Calculations on tetradymite-type Sb2SeTe2 with r2SCAN+D4 (remark: doubtful: it includes the strain energy of another functional's geometry) yield a ΔH_f of -0.20 eV per atom. With HSE06, we obtain for BaSn2O5 [C2/m, monoclinic] (remark: doubtful: it includes the strain energy of another functional's geometry) a ΔH_f of -2.00 eV per atom. With r2SCAN, we obtain for TiAlO3 [Pnma, orthorhombic] a mean density of states in a window of roughly ±0.4 eV centred on E_F of 0.225 states/eV per atom, a spin polarization ratio near the Fermi energy of 99.93 % and a highest spin moment of any atom of 0.923 Bohr magnetons. Calculations on Ag5Cu3 [P2/m] with HSE06 yield a ΔH_f of 0.06 eV per atom. With DSH, we obtain for carbon ditelluride (CTe2) [Pbcn, orthorhombic] a calculated lowest direct bandgap of 2.014 eV. Calculations on WNb [Cmm2, orthorhombic] with r2SCAN yield a cell volume per atom of 16.8 Å³ per atom. With v2-sregTM, we obtain for Nb2WSi3C6 [P3m1, trigonal] a mean density of states in a window of roughly ±0.4 eV centred on E_F of 0.284 states/eV per atom. Calculations on Mg3TiRh4 [P4/mmm, tetragonal] (+3.6% axial strain in the [001] direction) with PBEsol (remark: doubtful) yield a strain energy of 6.943 meV/atom.